## Cs2Sb2STe2Se [P1]
HSE06 results
volume: 44.7 Å³ per atom

## GeO [Imm2], at 4 GPa
r2SCAN+rVV10 results
volume: 16.2 Å³ per atom

## ScW₅ [Cmmm, orthorhombic]
PBEsol results
bulk modulus: 250 GPa

## LaAuS₂ [C2/m, monoclinic]
LDA (VWN) results
remark: doubtful
hole mass (harmonic mean over directions): 1.004 m_e

## Ba₂Sr₂AsSbBr₂ [P2/m, monoclinic]
MACE-MPA-0 (machine-learned potential) results
volume: 39.3 Å³ per atom

## ordered LiTa₀.₅Nb₂.₅O₈ [P1, triclinic]
r2SCAN results
static dielectric constant: 30.0

## BaRaTe₆ [P-4, tetragonal]
r2SCAN results
remark: doubtful
mean electronic relative permittivity: 9.822
long-wavelength refractive index (mean over directions): 3.134

## MgCd2HgS4 [Pm], +2.4% uniaxial strain along [001]
DD-RSH-CAM results
calculated smallest direct gap: 2.623 eV

## Mg3Mn3Se4Te2 [P3m1], +1% biaxial strain in the (0001) plane
v2-sregTM results
remark: not the ground state
calculated band gap: 0.43 eV

## In₃NbTe₂ [I4/mmm, tetragonal], in the In₃SbTe₂ lattice
r2SCAN results
density of states within about 0.2 eV of the Fermi level: 1.083 states/eV per atom

## ScAgSe2 [R3m]
r2SCAN results
lattice constant a: 3.925 Å
lattice constant c: 21.40 Å
density: 5.424 g/cm³
mean distance to the nearest neighbour: 2.631 Å
measured: ScAgSe2 (orthorhombic, AgErSe2 type, P212121): density = 5.33 g/cm³ (X-ray density)

## MgTiCu₄ [F-43m, cubic], in the MgHfCu₄ lattice
PBEsol results
remark: without LO-TO splitting
highest zone-center phonon frequency: 319 cm⁻¹